silicon, Mn_i–Ga_Si complex, charge 0, spin 2, about Cs symmetry, nucleus: Mn with 9 Si at 2.45 to 2.80 Å and 1 Ga at 2.49 Å, part of the defect and with the most spin by r2SCAN on HSE06 geometries => net spin on the atom (in its Voronoi cell) 3.619 electrons